First-principles data

| Formula | Symmetry | Case | Theory | Remark | Result |
|---|---|---|---|---|---|
| BaRh2Sb | R-3m | - | DFT-PBEsol | - | energy of formation -0.51 eV per atom |
| Y2RuNiZn | Imm2 | -1% biaxial strain in the (001) plane | DFT-HSE06 | - | calculated band gap 0.00 eV |
| LiY2RuO6 | P2_1/c | - | DFT-r2SCAN | not the ground state | net moment 0.30 μB per atom |
| SrCa3Ge4 | Cm | +2% uniaxial strain along [100] | DFT-HSE06 | - | density of states within about 0.2 eV of the Fermi level 0.294 states/eV per atom; energy relative to the unstrained cell 2.270 meV/atom; uniaxial stress, positive in tension 1.522 GPa |
| Ta4Pd | I4/mmm | - | DFT-PBEsol | - | volume 17.1 Å³ per atom |
| Hg3SSe2 | P3m1 | -0.8% axial strain in the [11-20] direction | Stillinger-Weber (force field) | - | volume 27.0 Å³ per atom |
| ScAl2N3 | I-4m2 | -1% uniaxial strain along [001] | DD-RSH-CAM | - | calculated smallest direct gap 4.307 eV |
| TiAlSi | P-62m | on the lattice of ScAlSi | SG4 | - | calculated band gap 0.00 eV |
| CdHgC4N4Se2S2 | C2 | - | EV93 | - | mean electronic relative permittivity 3.429; long-wavelength refractive index (mean over directions) 1.852 |
| Mn4Fe3Ni | P4/mmm | - | MEAM (force field) | - | shear modulus (Hill average) 56.25 GPa; Young's modulus (Hill average) 150.5 GPa; elastic constant C11 178.8 GPa; elastic constant C12 148.9 GPa; elastic constant C13 132.8 GPa; elastic constant C33 202.4 GPa |
| CaInO2Br | C2/m | - | MACE-MPA-0 (machine-learned potential) | - | energy of formation -2.16 eV per atom |
| HfMoSn2S8 | C2/m | pressurized to 2 GPa | HSE03 | - | calculated band gap 0.00 eV |